First-principles data

We ran Boltzmann equation in r²SCAN on CeCuS<sub>2</sub> (No. 14) (remark: without scattering by spins) and found that its ratio of the lattice thermal conductivity in r2SCAN at 300 K in the best direction to that in the worst is 1, its lattice thermal conductivity in r2SCAN at 300 K in the worst direction is 1.08 W/(m K) and its mean lattice thermal conductivity at 300 K by the Boltzmann equation in r2SCAN is 1.10 W/(m K).
We ran Boltzmann equation in r²SCAN on Mg<sub>6</sub>Se<sub>5</sub>S (No. 12) and found that its ratio of the lattice thermal conductivity in r2SCAN at 300 K in the best direction to that in the worst is 1.2, its lattice thermal conductivity in r2SCAN at 300 K in the worst direction is 4.69 W/(m K), its mean width of the phonons, as a share of their frequency, in r2SCAN at 300 K is 3.2 % and its mean lattice thermal conductivity at 300 K by the Boltzmann equation in r2SCAN is 5.13 W/(m K).
When GdAlO<sub>3</sub> perovskite is calculated with Boltzmann equation in r²SCAN (remark: without scattering by spins), the ratio of the lattice thermal conductivity in r2SCAN at 300 K in the best direction to that in the worst is 1.3, the lattice thermal conductivity in r2SCAN at 300 K in the worst direction is 8.64 W/(m K) and the mean lattice thermal conductivity at 300 K by the Boltzmann equation in r2SCAN is 9.90 W/(m K).
We ran Boltzmann equation in r²SCAN on SrZnGaSi<sub>5</sub>As<sub>2</sub> (No. 156) (remark: without scattering by electrons; metallic, and in good metals electrons carry most of the heat; the lattice part leaves out scattering by electrons, so may be too high) and found that its ratio of the lattice thermal conductivity in r2SCAN at 300 K in the best direction to that in the worst is 11.9, its lattice thermal conductivity in r2SCAN at 300 K in the worst direction is 1.05 W/(m K) and its mean lattice thermal conductivity at 300 K by the Boltzmann equation in r2SCAN is 8.67 W/(m K).